compound & space group & case & functional & result \\
\hline
Mn$_2$Cd$_5$Ga & Pbam & - & PET-OMat-S (machine-learned potential) & volume 19.1 Å³ per atom \\
Ba8Cu3Au3Zn2 & Fmm2 & Fmm2 order with 100% unlike pairs & PBEsol & density of states within about 0.4 eV of the Fermi level 0.760 states/eV per atom \\